First-principles data

Crystal & Space group & Theory & E$_{f}$ [eV/atom] \\
\hline
Ni4Co8PdPt3 & P3m1 & PET-OMat-S (machine-learned potential) & 0.02 \\